First-principles data

crystal & symmetry & functional & slowest magnon speed [km s⁻¹] \\
\hline
Mg14CoFeO16 & P4/mmm & r2SCAN meta-GGA & 1.8 \\